An O vacancy holding one H (charge 0; as H on metal; the missing O was bonded to 1 In and 2 Zn; nearest metals Zn at 1.9 Å, In at 2.2 Å, Zn at 2.2 Å, In at 2.8 Å and Zn at 3.1 Å) in amorphous In-Ga-Zn-O (In:Ga:Zn = 2:1:3) was studied in HSE06 (remark: not checked against measurements; a learned potential made the glass; it may ionize in a larger cell), where its energy relative to the average of the states with one more and one fewer electron (positive means this form is never stable) equals 1.17 eV.

Interstitial H (charge 0; as a hydroxyl; nearest metals Ga at 2.1 Å, Ga at 2.4 Å, Zn at 2.4 Å, Ga at 2.6 Å and Ga at 3.3 Å) in amorphous In-Ga-Zn-O (In:Ga:Zn = 1:4:1) was studied in HSE06 (remark: not checked against measurements; a learned potential made the glass; it may ionize in a larger cell), where its energy relative to the average of the two neighboring charge states, positive if this configuration is never stable, with only the hydride counted at -1 equals 1.41 eV.